TiHg (space group P4/mmm) | r2SCAN | magnetic moment: 0.00 μB per atom